Crystal & Space group & System & Functional & Remark & Result \\
\hline
triclinic Ir3 Zn7 & P$\bar{1}$, no. 2 & zinc-site nickel (site 4 of 4), 1 in 21 & DFT-r2SCAN & - & energy of substitution 0.0 eV \\
tetragonal Rh1 V2 W1 & P4/mmm, no. 123 & (110) facet, 4.3 Å film & DFT-HSE06 & doubtful: it includes the strain energy of another functional's geometry & specific surface energy 2.6 J m-2 \\
trigonal Ag2 In1 O4 Sc1 & P$\bar{3}$m1, no. 164 & (10$\bar{1}$0) facet, 5.6 Å film & DFT-r2SCAN & - & electron affinity (EA) 4.3 eV \\
orthorhombic Co2 Mo1 Si3 Ti3 & Amm2, no. 38 & - & SevenNet-l3i5 (machine-learned potential) & - & lowest ω$_{opt}$(Γ) (< 0 if imaginary) 108.8 cm⁻¹ \\
tetragonal Ba1 Cu1 P1 S4 & I$\bar{4}$, no. 82 & (100) facet, 16.9 Å film & DFT-r2SCAN & - & electron affinity (EA) 2.6 eV \\
monoclinic Ge4 S4 Sn1 Te1 & Cm, no. 8 & - & DFT-HSE06 & doubtful: this method may have relaxed the cell to another structure than the given one & calculated width of the largest electronic gap close to E$_F$ 0.304 eV; calculated highest occupied to lowest unoccupied eigenvalue gap 0.304 eV \\
hexagonal Ni3 Zn4 & P6$_3$/m, no. 176 & zinc-site indium (next to 9 Ni and 3 Zn), 1 in 16 & DFT-PBEsol & - & energy of substitution 0.3 eV \\
tetragonal Co1 Cu2 Pt1 & I$\bar{4}$m2, no. 119 & - & EAM (force field) & - & elastic stiffness c44 90.70 GPa; polycrystalline Poisson's ratio ν (Hill average) 0.357; aggregate compressional wave velocity V$_P$ 4.268 km/s; speed of sound (shear waves, polycrystal) 2.014 km/s; Θ$_D$ (elastic) 295.9 K \\
monoclinic Au2 Cu1 Te4 & C2/m, no. 12 & tellurium-site selenium (7-fold site), 1 in 16 & GAM & doubtful: it includes the strain energy of another functional's geometry & energy of substitution 0.0 eV \\
hexagonal Au3 Ba1 Ga2 & P6/mmm, no. 191 & neutral gallium-on-barium antisite, 36-atom cell, from the pure elements & DFT-HSE06 & doubtful: it includes the strain energy of another functional's geometry & ΔE$_f$ 2.2 eV \\
tetragonal Cr8 V1 & I4/mmm, no. 139 & (100) facet, 12.7 Å film & DFT-r2SCAN & doubtful: a missing or small moment may come from starting with too little spin, or none & minimum distance between any two atoms 2.233 Å \\
CsBeBr3 & Cmc21 & - & DFT-PBEsol & - & hole eff. mass (directional harmonic avg.) 1.538 m_0 \\
Sc5Pd2As & Fmmm & neutral As-on-Pd antisite, 32-atom cell & DFT-PBEsol & - & density of states N(E) averaged over approximately E$_F$ ± 0.4 eV 0.998 states/eV per atom \\
tetragonal Ag4 Au5 Zn1 & P4/mmm, no. 123 & (101) facet, 11.4 Å film & vdW-DF3-opt1 & doubtful: it includes the strain energy of another functional's geometry & specific surface energy 1.3 J m-2 \\
orthorhombic B1 C1 Mo2 & Cmcm, no. 63 & carbon-site nitrogen, 1 in 8 & r2SCAN+rVV10 & - & density of states N(E) averaged over approximately E$_F$ ± 0.4 eV 0.378 states/eV per atom \\
monoclinic Hf2 S5 Se3 Zr2 & Pm, no. 6 & - & r2SCAN+D3(BJ) & - & length of lattice vector a 6.393 Å; unit-cell edge length b 3.695 Å; unit-cell parameter c 11.99 Å \\
tetragonal Ag2 Ca1 Ga1 S4 & I$\bar{4}$2m, no. 121 & (100) facet, 10.2 Å film & DFT (LDA) & - & work function φ 6.3 eV \\
Zr2Ni3CuGa2 & P3m1 & (11-20) surface, 8.2 Å film & DFT-HSE06 & - & calculated E$_{gap}$ 0.0 eV \\
tetragonal Ba1 Mn1 P2 Rh1 & I$\bar{4}$m2, no. 119 & neutral barium monovacancy, 25-atom cell & DFT-PBEsol & - & average nearest-neighbor outward relaxation at the defect site -0.025 Å; largest displacement of a host atom 0.163 Å \\
CsCl-type MgTb & - & magnesium-site manganese, 25% Mn & DFT-HSE06 & doubtful: the cells may be in different spin or electronic states, so their differences needn't come from the stated change & density of states N(E) averaged over approximately E$_F$ ± 0.4 eV 0.699 states/eV per atom; near-E$_F$ spin polarization 5.54 %; net spin magnetic moment per cell 31.52 μ_B; maximum local spin moment 6.291 μ_B \\
tetragonal Cs2 Ge1 I4 & I4/mmm, no. 139 & - & PET-OMat-S+D3(BJ) (machine-learned potential) & - & elastic stiffness c44 2.92 GPa; polycrystalline Poisson's ratio ν (Hill average) 0.303 \\
CaMgAu2 & R-3m & (11-20) surface, 9.3 Å film & BLYP & - & work function φ 2.9 eV \\
tetragonal Co5 Ni1 Se8 & I$\bar{4}$m2, no. 119 & neutral cobalt monovacancy (4-fold site), 28-atom cell & DFT (LDA) & - & density of states N(E) averaged over approximately E$_F$ ± 0.4 eV 0.680 states/eV per atom \\
rhombohedral Cd1 Mg1 S2 & R3m, no. 160 & (11$\bar{2}$0) facet, 10.2 Å film & r2SCAN+D3(BJ)-ATM & - & electron affinity (EA) 3.6 eV \\
YbPdTl & P31m & - & HISS & - & density of states N(E) averaged over approximately E$_F$ ± 0.4 eV 0.373 states/eV per atom \\
CoIn2Cu2 & Fmmm & - & DFT-r2SCAN & - & density of states N(E) averaged over approximately E$_F$ ± 0.4 eV 0.405 states/eV per atom; near-E$_F$ spin polarization -15.86 %; maximum local spin moment 1.858 μ_B \\
rhombohedral Bi1 Rh1 S2 & R$\bar{3}$m, no. 166 & sulfur-site chlorine, 1 in 14 & DFT-r2SCAN & - & length of lattice vector a 3.541 Å; unit-cell parameter c 24.36 Å; average nearest-neighbor distance at the 3-coordinate dopant site 2.493 Å; volume change per atom 0.856 % \\
tetragonal Ag2 Ba1 F2 Sr1 Te2 & P4mm, no. 99 & fluorine-site sulfur, 1 in 8 & DFT-PBEsol & - & energy of substitution 4.6 eV \\
Np2SO & P4/mmm & - & DFT-PBEsol & - & magnetic moment 1.8 μB per atom \\
Au3In2Sn & P21/m & (010) surface, 7.7 Å film & DFT-HSE06 & - & work function φ 3.9 eV \\
LaBiO4 & P21/c & S substituting for O (site 4 of 4), 1 in 16 & DFT-HSE06 & - & energy of substitution 2.3 eV \\
MnRhAsO & P4/nmm & neutral Mn vacancy, 32-atom cell & HISS & - & net spin magnetic moment per cell 5.866 μ_B; maximum local spin moment 4.306 μ_B \\